DFT results

Formula, Space group, Functional, Remark, Result
AlYO₃, Pmc2₁, r2SCAN, signs depend on the cell's orientation, bare electronic contribution to r23 0.00 pm/V; bare electronic contribution to r42 0.00 pm/V
BeMgS₂, Cm, r2SCAN, signs depend on the cell's orientation, bare electronic contribution to r42 0.17 pm/V; bare electronic contribution to r23 0.17 pm/V